DFT results

AgSn3P4(310) (Pm-3m, #221)
functional: DFT-PBEsol
E_surf: 0.6 J/m²

Sn6As2P3S(100) (Cmmm, #65)
functional: DFT-r2SCAN
E_surf: 0.3 J/m²

Sc2NiAs(001) (Amm2, #38), NSP calculation
functional: DFT-r2SCAN
E_surf: 1.2 J/m²

URe3C (Pm-3m), (111) surface
functional: DFT-r2SCAN
E_surf: 2.6 J/m²

RuOCl2 (Immm), (001) surface
functional: r2SCAN+rVV10
E_surf: 0.1 J/m²

rock-salt SnSe (Fm-3m), (311) surface
functional: r2SCAN+rVV10
E_surf: 0.3 J/m²

perovskite holmium scandium oxide(010)
functional: DFT-r2SCAN
E_surf: 1.5 J/m²

Nb6SnBi (Pm-3), (111) surface
functional: DFT-PBEsol
E_surf: 2.1 J/m²

PrNi2Si2(001) (I4/mmm, #139), NSP calculation
functional: DFT-r2SCAN
E_surf: 1.6 J/m²

WNiB2(101) (P21/m, #11), NSP calculation
functional: DFT-r2SCAN
E_surf: 2.6 J/m²

altaite (lead monotelluride), (210) surface plane
functional: r2SCAN+rVV10
E_surf: 0.4 J/m²

Sn8P7S (Fm-3m), (100) surface
functional: DFT-r2SCAN
E_surf: 0.4 J/m²

FeNiSi2(101) (P21, #4), NSP calculation
functional: DFT-r2SCAN
E_surf: 2.0 J/m²

Nb12AlSiSb2 (Fm-3), (211) surface
functional: DFT-PBEsol
E_surf: 2.2 J/m²

ScCuCd (P-62m), (20-21) surface
functional: DFT-PBEsol
E_surf: 1.4 J/m²

CaTa4O11(11-20) (P6322, #182)
functional: DFT-r2SCAN
E_surf: 1.1 J/m²

Nb6GaTe(211) (Pm-3, #200)
functional: DFT-PBEsol
E_surf: 2.1 J/m²

rock salt caesium chloride(210) (Fm-3m, #225)
functional: r2SCAN+rVV10
E_surf: 0.2 J/m²